DFT results

Calculations on the gas-phase DI channel e⁻ + SiCl$_{3}$I → 2e⁻ + SiCl$_{2}$I⁺ + Cl with r2SCAN-D4//ωB97X-D3(BJ) (remark: not checked against measurements) yield a thermochemical threshold at 0 K of 12.11 eV.

Calculations on F⁻ formation from gaseous CF$_{3}$I by electron-induced ion-pair dissociation, leaving CF$_{2}$I⁺ with CCSD(T)//ωB97X-D3(BJ) (remark: not checked against measurements) yield a thermochemical threshold at 0 K of 9.85 eV.

With r2SCAN-D4//ωB97X-D3(BJ), we obtain for the gas-phase dissociative ionization e⁻ + AlMe2(CH2tBu) → AlMe2 + CH2tBu⁺ (rearranged) + 2 e⁻ (remark: not checked against measurements) a thermochemical threshold at 0 K of 9.55 eV.

Calculations on the gas-phase dissociative electron attachment e⁻ + Fe(CO)3(OH2) → Fe(CO)2(OH2)⁻ (as loosely held pieces) + CO with ωB97M-V//ωB97X-D3(BJ) (remark: not checked against measurements; a ground state's spin is unsure; spin-contaminated) yield a thermochemical threshold at 0 K of 0.64 eV.

With CCSD(T)//ωB97X-D3(BJ), we obtain for CF$_{3}$C⁻ formation by electron attachment to gas-phase CF$_{3}$CO with loss of a neutral oxygen atom (parent molecule: trifluoroacetyl radical) (remark: not checked against measurements) a thermochemical threshold at 0 K of 5.48 eV.

With ωB97M-V//ωB97X-D3(BJ), we obtain for the gas-phase dissociative electron attachment e⁻ + SiEt(OMe)2 → SiEt(OMe)⁻ + OCH3 (remark: not checked against measurements) a thermochemical threshold at 0 K of 3.09 eV.

Calculations on F⁻ formation from gaseous MoF$_{5}$(OH) by electron-induced ion-pair dissociation, leaving MoF$_{4}$(OH)⁺ with PBE0-D3(BJ)//ωB97X-D3(BJ) (remark: not checked against measurements; a structure keeps a stray imaginary mode) yield a thermochemical threshold at 0 K of 9.68 eV.

Calculations on the gas-phase dissociative electron attachment e⁻ + Nb(OEt)2 → Nb(OEt)⁻ + OEt with PBE0-D3(BJ)//ωB97X-D3(BJ) (remark: not checked against measurements; a structure keeps a stray imaginary mode) yield a thermochemical threshold at 0 K of 4.46 eV.

Calculations on the gas-phase dissociative ionization e⁻ + GaMe3(AsH3) → GaMe3⁺ + AsH3 + 2 e⁻ with CCSD(T)//ωB97X-D3(BJ) (remark: not checked against measurements) yield a thermochemical threshold at 0 K of 8.89 eV.

Calculations on the gas-phase dipolar dissociation e⁻ + Ru(PH$_{3}$) → PH$_{3}$⁺ + Ru⁻ + e⁻ with B2GP-PLYP-D3(BJ)//ωB97X-D3(BJ) (remark: not checked against measurements; a species has a lower, rearranged form; an atom's spin-orbit lowering may be too small) yield a thermochemical threshold at 0 K of 10.07 eV.

With r2SCAN-D4//ωB97X-D3(BJ), we obtain for gas-phase Co(CO)(NO)⁺ production via e⁻ + Co(CO)(NO)(N$_{2}$) → Co(CO)(NO)⁺ + N$_{2}$ + 2e⁻ (remark: not checked against measurements) a thermochemical threshold at 0 K of 8.78 eV.

Calculations on the gas-phase dissociative ionization e⁻ + InF3(NCMe) → InF2(NCMe) + F⁺ + 2 e⁻ (NCMe: acetonitrile) with PBE0-D3(BJ)//ωB97X-D3(BJ) (remark: not checked against measurements) yield a thermochemical threshold at 0 K of 22.05 eV.